Calculated properties

| compound | case | method | remark | result |
|---|---|---|---|---|
| clean (0001) surface of ruthenium | band of the W-C stretch of C bonded to O, Ru and W (mixed with the skeletal bend at C bonded to O and W; skeletal bend at W bonded to four C and four Ru; 2 modes per cell) at the reacting site after the step W(CO)5* → W(CO)4* + CO* (earlier: W(CO)6 dissociates at its bond to CO), 1.0 nm² cell | rev-vdW-DF2 | such values missed their lab check in r2SCAN+rVV10; the product may have lower forms | intensity-weighted band centre (harmonic) 460 cm-1 |
| α-cristobalite SiO2(101) with 4.9 single silanols per nm² | band of the symmetric C-H stretch of CH3 bonded to Si (3 modes per cell) at the reacting site before the step O-SiMe3* + HfCl4 → O-HfCl3* + SiMe3Cl (earlier: SiMe3(NMe2) binds at O-H and loses NMe2 as HNMe2), 1.6 nm² cell | r²SCAN+rVV10 | such values missed their lab check in r2SCAN+rVV10 | intensity-weighted band centre (harmonic) 3008 cm-1; anharmonic frequency (Morse estimate) 2882 cm-1; ν̃_harm with H replaced by ²H 2162 cm-1 |